* LiBa4CuO4(CO3)2 [I-42m]: a photodiode's simulation (drift-diffusion, with HSE06's gap and AMSET on r2SCAN's bands) photodiode bandwidth 0.16 GHz, bandwidth-efficiency product 0.06 GHz, saturation current density 60.3 A/cm², quantum efficiency at 355 nm 34 %
* La3AlO6 [Ia-3], wavelength: 193: hybrid DFT (HSE06) refractive index at 193 nm on HSE06's bands 2.28, birefringence at 193 nm on HSE06's bands 0.000
* Cu2HgSnSeS3 [Cm], temperature: 300, mass of: Hg, mass: 112.4: Boltzmann equation in r2SCAN, with Hg's mass set to 112.4 (remark: without scattering by electrons) mean lattice thermal conductivity at 300 K by the Boltzmann equation in r2SCAN, with one element's mass changed 2.53 W/(m K), lattice thermal conductivity in its best direction at 300 K by the Boltzmann equation in r2SCAN, with one element's mass changed 2.80 W/(m K), lattice thermal conductivity in its worst direction at 300 K by the Boltzmann equation in r2SCAN, with one element's mass changed 2.10 W/(m K), ratio of the best direction's lattice thermal conductivity to the worst's at 300 K by the Boltzmann equation in r2SCAN, with one element's mass changed 1.33, mean lattice thermal conductivity with one isotope of each element at 300 K by the Boltzmann equation in r2SCAN, with one element's mass changed 2.55 W/(m K), lattice thermal conductivity along a at 300 K by the Boltzmann equation in r2SCAN, with one element's mass changed 2.70 W/(m K)
* (01-15)-oriented Hf3Ti2Al3 surface [R-3m]: DFT (r2SCAN) work function 3.58 eV
* Mo11Cr5 [Pm]: r2SCAN, for the best-conducting or the mean polarisation (remark: above a zero of ε1 at 0.77 eV that is too damped to count) energy of the lowest plasmon for the best-conducting or the mean polarisation 10.94 eV
* Pt2Sc2O7 [Fd-3m]: DFT (r2SCAN) shear modulus 116 GPa, Young's modulus 297 GPa
* CeSiO4 [I41/amd]: the Bethe-Salpeter equation for an X-ray absorption spectrum (on r2SCAN's bands) cross-section at the first peak of the O K edge by the Bethe-Salpeter equation 1.07 Mb
* ordered Mg0.75Zn0.25S [P-43m]: Boltzmann equation in r2SCAN+rVV10 ratio of the best direction's lattice thermal conductivity to the worst's at 300 K by the Boltzmann equation in r2SCAN 1.00, lattice thermal conductivity in its worst direction at 300 K by the Boltzmann equation in r2SCAN 17.44 W/(m K), mean width of the phonons, as a share of their frequency, in r2SCAN with dispersion forces at 300 K 0.8 %, mean lattice thermal conductivity at 300 K by the Boltzmann equation in r2SCAN 17.44 W/(m K)